{"compound": "Ca adatom on suspended single-layer 1H-MoS2 with a single Nb_Mo substitution", "system": "as adsorbed", "method": "r2SCAN+rVV10", "remark": "the spin state depends on the k-mesh", "Hirshfeld moment of Ca [μB]": 0.00, "net spin moment [μB]": 1}